amorphous SiO2 with 4.1 OH/nm², tricarbonyl(2,3-dimethylbutadiene)ruthenium adsorbed on a full inhibitor layer of (dimethylamino)trimethylsilane (bound by SiMe3(NMe2) + H* → SiC3H9* + C2H7N; 2.8 per nm²), 1.45 nm² cell; HSE06-D3(BJ)//r²SCAN+rVV10 (remark: not checked against measurements; one patch of a glass that a learned potential made; the slab has a lower form); adsorption energy for molecular (undissociated) adsorption, negative if favourable -0.61 eV